| Formula | System | Functional | net Bader charge of one oxygen atom located 3.5 Å from the centre of the defect [e] | net Bader charge of one hafnium atom located 4.3 Å from the centre of the defect [e] | net Bader charge of one oxygen atom located 5.2 Å from the centre of the defect [e] |
|---|---|---|---|---|---|
| m-hafnium dioxide | F_O–Ti_Hf, defect charge +1, O site with CN = 3, host d(O–Hf) = 2.04–2.14 Å | DFT (r2SCAN) | -1.35 | 2.65 | -1.34 |